Calculated properties

| formula | symmetry | functional | remark | energy of mixing from Rh2Sn and Ir2Sn in the Pnma structure [meV/atom] |
|---|---|---|---|---|
| Ir3RhSn2 | Pmn21 | vdW-DF3-opt2 | doubtful: it includes the strain energy of another functional's geometry | 3.076 |